Computed values

According to r2SCAN, ordered CoGe$_{0.5}$Si$_{0.5}$ (P2$_1$/c) (remark: doubtful) has a density of states within about 0.4 eV of the Fermi energy of 0.550 states/eV per atom.
According to PBEsol, TaNbS$_2$F$_4$ (P4/mmm) has a density of states within about 0.2 eV of the Fermi energy of 0.434 states/eV per atom.
According to r2SCAN, ordered CdS$_{0.5}$Se$_{0.5}$ (Pmn2$_1$) has a lowest optical phonon frequency at Γ (imaginary shown as negative) of 35.41 cm⁻¹.
At the LDA level, ordered W$_{0.5}$Mo$_{0.5}$Te$_2$ (P$\bar{6}$m2) (+3% biaxial strain parallel to (0001)) shows a hole conductivity effective mass (directional harmonic mean) of 1.107 mₑ.
According to LDA, SnSi3C2Ge2 (Cm) (-0.5% biaxial strain in the (010) plane) has a density of states within about 0.2 eV of the Fermi energy of 0.257 states/eV per atom.
According to PBEsol, Sr$_2$OI$_2$ (Cmmm) has a formation energy from the elements of -2.08 eV per atom.
At the PBE+U level, NaCuNiO$_2$ (Pnma) shows a maximum local spin moment of 1.270 μB.
At the MACE-MPA-0+D3(BJ) (machine-learned potential) level, PbTi$_2$SnO$_6$ (P4/mmm) shows a lowest optical phonon frequency at Γ (imaginary shown as negative) of -172.2 cm⁻¹.
At the GW (G0W0@PBE) level, HfPtS$_4$ (P2/m) (-1% biaxial strain parallel to (100)) (remark: doubtful: the step to a band edge, which was taken from another method's bands, may not hold here) shows a calculated energy gap of 1.36 eV.
At the HSE06 level, FeAsS (P21/c) shows a calculated minimum direct band gap of 1.763 eV. In the lab, FeAsS (P21/c) shows a band gap of 0.78 eV.
At the PET-MAD-S 1.6 (machine-learned potential) level, RuPdZnPb (P4mm) (-0.8% biaxial strain parallel to (001)) (remark: without LO-TO splitting) shows a highest-frequency Γ mode without LO–TO splitting of 189 cm⁻¹.
According to rev-vdW-DF2, hexagonal GeSb4Te7 (P-3m1) (-1.5% biaxial strain in the (0001) plane) has a unit-cell parameter a of 4.238 angstrom, a c of 24.05 angstrom, a ρ of 6.450 g/cc, a nearest-neighbor distance averaged over all atoms of 3.016 angstrom, a minimum distance from Sb to its nearest neighbors of 3.008 angstrom and a longest Sb–neighbour distance in the first coordination sphere of 3.180 angstrom. Experimentally, unstrained GeSb4Te7 (hexagonal, P-3m1) has a = 4.21, c = 23.65 Å. Experimentally, unstrained GeSb4Te7 (trigonal, P-3m1) has a density of 6.503 g/cm³ (calculated from lattice parameters).
According to GW (G0W0@PBE), Cu$_2$AlGaO$_4$ (P$\bar{3}$m1) has a calculated minimum direct band gap of 3.253 eV.
According to PBE, NiSi (Pmmn) has a density of states within about 0.2 eV of the Fermi energy of 0.288 states/eV per atom and a Fermi velocity averaged over the Fermi surface of 5.595 10⁵ m/s.
According to LDA, Pd (Fm-3m) has an incompressibility of 229 GPa. Measurements on Pd (Fm-3m) find a bulk modulus of 189 GPa (fcc).
According to PBEsol, InAl3N4 (P3m1) (-1.5% biaxial strain in the (0001) plane, other dimensions held) has a static ε$_r$ of 9.4.
According to PBEsol, Ba$_4$Zr$_3$SnO$_{12}$ (P4/mmm) has an average volume per atom of 14.5 Å³/atom.
At the PBEsol level, NbRu (R$\bar{3}$m) shows a density of states within about 0.2 eV of the Fermi energy of 1.240 states/eV per atom and a Fermi velocity averaged over the Fermi surface of 4.334 10⁵ m/s.
According to PBE, Ni3Pd (Pmmn) (spins ferromagnetic) has a density of states within about 0.2 eV of the Fermi energy of 2.027 states/eV per atom, a spin polarization P close to the Fermi level of -83.04 % and a maximum local spin moment of 0.789 μB.
At the r2SCAN level, trigonal Se (P3$_2$21) shows a calculated energy gap of 1.11 eV. In the lab, it shows a band gap of 1.79 eV.
At the TPSS level, CaRu$_2$PAs (I4mm) shows a density of states within about 0.2 eV of the Fermi energy of 0.289 states/eV per atom.
At the PBEsol level, TaV$_3$N$_4$ (Pmm2) (constrained to the TaNb$_3$N$_4$ lattice) shows a nearest-neighbor distance averaged over all atoms of 2.199 angstrom and an average distance from the V site to its 6 nearest neighbors of 2.208 angstrom.
According to PET-MAD-S 1.6 (machine-learned potential), Ti$_2$HfCN$_2$ (I4mm) has a Hill shear modulus of 165.4 GPa, a Young's modulus (Voigt–Reuss–Hill average) of 404.8 GPa, a single-crystal elastic constant C11 of 465.5 GPa, a single-crystal elastic constant C12 of 196.8 GPa, a single-crystal elastic constant C13 of 96.33 GPa and a single-crystal elastic constant C33 of 490.9 GPa.
At the EAM (force field) level, ZrTi$_2$ (I4/mmm) (remark: doubtful: it relaxed to a cell whose proportions differ from the given one's by over 8%) shows an average volume per atom of 19.3 Å³/atom.
At the LDA level, ZrSi$_4$C$_3$Ge$_2$ (R3m) (under an applied pressure of 3 GPa) shows a calculated energy gap of 0.00 eV.
At the PBEsol level, ordered Al$_{0.5}$In$_{0.5}$N (P$\bar{4}$m2) (remark: without LO-TO splitting) shows a highest-frequency Γ mode without LO–TO splitting of 628 cm⁻¹.
According to PBE, InBi$_2$Ga$_3$N$_6$ (P31m) (remark: doubtful: it includes the strain energy of another functional's geometry) has a formation energy from the elements of 0.26 eV per atom.
According to r2SCAN, La$_2$NiSiO$_6$ (P4/mmm) (remark: not the ground state) has a net spin moment of 0.17 μB per atom.
According to LDA, ZrTiI8 (C2) (-0.5% biaxial strain in the (100) plane) has a calculated energy gap of 1.02 eV.
At the r2SCAN level, fcc ScH$_2$ shows a ρ of 2.872 g/cc, a nearest-neighbor distance averaged over all atoms of 2.066 angstrom, a unit-cell parameter a of 4.771 angstrom and an average distance from the Sc site to its 8 nearest neighbors of 2.066 angstrom. Experimentally, ScH2 (Fm-3m) has a density of 2.851 g/cm³ (X-ray) and a = 4.785 Å (cubic).
At the PET-MAD-S 1.6 (machine-learned potential) level, Ir2PtPdSi4 (Pm) shows a Hill shear modulus of 98.91 GPa, a Young's modulus (Voigt–Reuss–Hill average) of 249.2 GPa, a Poisson's ratio (Voigt–Reuss–Hill average) of 0.260, a polycrystalline longitudinal elastic wave velocity v$_l$ of 5.184 km s⁻¹, a polycrystalline transverse sound velocity of 2.952 km s⁻¹ and a Debye temperature (elastic) of 399.7 K.
According to PBEsol, Ge$_5$Si (Imm2) (under uniaxial strain of -1% in the [100] direction) has a unit-cell parameter a of 3.953 angstrom, a unit-cell parameter b of 11.97 angstrom, a c of 5.658 angstrom, a ρ of 4.854 g/cc, a nearest-neighbor distance averaged over all atoms of 2.420 angstrom and a minimum distance from Si to its nearest neighbors of 2.406 angstrom.